First-principles data

We ran r²SCAN on the T2-type planar fault (I3) lying on (0001) in gallium phosphide (GaP) [P63mc, #186] (remark: not checked against measurements) and found that its fault energy is -55.0 mJ/m² and its fault energy before relaxation is -52.9 mJ/m².

We ran LDA on r2SCAN geometries on the (111) CTB in gallium nitride (GaN) [F-43m, #216] (a rotation twin) (remark: not checked against measurements) and found that its fault energy is -23.2 mJ/m².

When the twin lamella three spacings thick on (111) in SiC [F-43m] (both faces together) is calculated with PBEsol on r2SCAN geometries (remark: not checked against measurements), the fault energy is -27.2 mJ/m².

When the inclusion of four hexagonally stacked layers on (111) in BP [F-43m] (both faces together) is calculated with LDA on r2SCAN geometries (remark: not checked against measurements), the fault energy is 122 mJ/m².

We ran r²SCAN on the extrinsic stacking fault on (0001) in Zn [P63/mmc] (remark: not checked against measurements) and found that its fault energy is 196 mJ/m² and its fault energy before relaxation is 204 mJ/m².

When the intrinsic-type stacking fault on the (111) plane of aluminum antimonide (AlSb) [F-43m, #216] is calculated with HSE06 on r2SCAN geometries, the fault energy is 27.4 mJ/m².

We ran PBEsol on r2SCAN geometries on the superlattice extrinsic SF lying in the (111) plane of titanium aluminide (TiAl) [P4/mmm, #123] (with a shift of 1/6[11-2] on each of two neighbouring planes) (remark: the same calculation in r2SCAN missed its lab check) and found that its fault energy is 145 mJ/m².

When the intrinsic-type stacking fault on the (111) plane of indium phosphide (InP) [F-43m, #216] (with 10×10²⁰ free electrons per cm³) is calculated with LDA on r2SCAN geometries (remark: not checked against measurements), the fault energy is 21.9 mJ/m².

When the I2-type BSF on (0001) in zinc oxide (ZnO) [P63mc, #186] (with 10×10²⁰ free holes per cm³) is calculated with PBEsol on r2SCAN geometries (remark: not checked against measurements), the fault energy is 52.6 mJ/m².

We ran PBEsol on r2SCAN geometries on the shifted antiphase boundary on (110) in BN [F-43m] (after sliding sideways from the ideal structure) (remark: not checked against measurements) and found that its fault energy is 2970 mJ/m².

When the superlattice intrinsic stacking fault on (111) in Cu3Pd [Pm-3m] (with a shift of 1/3[-1-12]) is calculated with PBEsol on r2SCAN geometries (remark: the same calculation in r2SCAN missed its lab check), the fault energy is -18.7 mJ/m².

We ran LDA on r2SCAN geometries on the intrinsic-type stacking fault on the (111) plane of aluminum (Al) [Fm-3m, #225] (under 3% tensile strain along the plane's normal, counting the work against that constant stress) (remark: not checked against measurements) and found that its fault energy is 109 mJ/m².

We ran HSE06 on r2SCAN geometries on the I2-type BSF on (0001) in cadmium sulfide (CdS) [P63mc, #186] (under 2% compressive biaxial strain in the plane) (remark: not checked against measurements) and found that its fault energy is 8.2 mJ/m².

We ran PBEsol on r2SCAN geometries on the coherent twin boundary through the cations on (111) in PbSe [Fm-3m] (remark: not checked against measurements) and found that its fault energy is 183 mJ/m².

We ran LDA on r2SCAN geometries on the antiphase boundary on (110) in GaAs [F-43m] (after sliding sideways from the ideal structure, under 3% compressive strain along the plane's normal, counting the work against that constant stress) (remark: not checked against measurements) and found that its fault energy is 450 mJ/m².

When the (111) intrinsic stacking fault in a zinc-blende Cd0.917Zn0.083Te random alloy (without segregation) is calculated with HSE06 on r2SCAN geometries (remark: the same calculation in r2SCAN missed its lab check), the fault energy is 9.8 mJ/m².

We ran RPBE on r2SCAN geometries on the (110) antiphase boundary in CuZn [Pm-3m, #221] (with a shift of 1/2[1-11]) (remark: the same calculation in r2SCAN missed its lab check) and found that its fault energy is 78.4 mJ/m².

When the intrinsic stacking fault lying in the (111) plane of random substitutional fcc Ir0.75Pt0.25 (without segregation) is calculated with PBEsol on r2SCAN geometries (remark: the same calculation in r2SCAN missed its lab check), the fault energy is 361 mJ/m².

We ran PBEsol on r2SCAN geometries on the (110) antiphase boundary in indium antimonide (InSb) [F-43m, #216] (after sliding sideways from the ideal structure, under 2% compressive biaxial strain in the plane) (remark: not checked against measurements) and found that its fault energy is 200 mJ/m².

When the I2-type BSF on (0001) in indium nitride (InN) [P63mc, #186] (under 3% tensile strain along the plane's normal, counting the work against that constant stress) is calculated with r²SCAN (remark: not checked against measurements), the fault energy is 61.3 mJ/m².

When the (111) intrinsic stacking fault in a zinc-blende In0.75Al0.25P random alloy (without segregation) is calculated with PBEsol on r2SCAN geometries (remark: the same calculation in r2SCAN missed its lab check), the fault energy is 15.7 mJ/m².

When the inclusion of four hexagonally stacked layers on (111) in BeSe [F-43m] (both faces together) is calculated with HSE06 on r2SCAN geometries (remark: not checked against measurements), the fault energy is 76.8 mJ/m².

We ran LDA on r2SCAN geometries on the I3 (T2) stacking fault on (0001) in BeO [P63mc] (remark: not checked against measurements) and found that its fault energy is 61.9 mJ/m².

When the intrinsic stacking fault on (111) in a random zinc-blende GaAs0.75P0.25 alloy (without segregation) is calculated with PBEsol on r2SCAN geometries (remark: the same calculation in r2SCAN missed its lab check), the fault energy is 43.5 mJ/m².